Simulation summary

Task: estimate the PBEsol on r2SCAN geometries result for one impact of a neutral 5 eV O atom on rearranged form of amorphous SiO2 with F (incident along the normal, on a line that passes 0.56 Å from F 1.4 Å below the top and 0.92 Å from Si 2.3 Å below the top, slab at 0 K) (remark: not checked against measurements; one trajectory, not a mean; a learned potential made the glass).
Answer: irreversible energy change: relaxed slab with the O and all ejecta at rest, over the untouched slab and the free projectile -0.96 eV

Q: What does RPBE on r2SCAN geometries give for one impact of a neutral 50 eV Ar atom on Si(100)-(2×1), with one H on each dimer atom (incident along the normal, on a line that passes 0.35 Å from H 1.4 Å above the top and 0.28 Å from Si at the top, slab at 0 K) (remark: not checked against measurements; not converged with the k-mesh; one trajectory, not a mean)?
A: The E(relaxed slab) + E(departed species at rest) − E(initial slab) − E(free projectile) is 8.69 eV.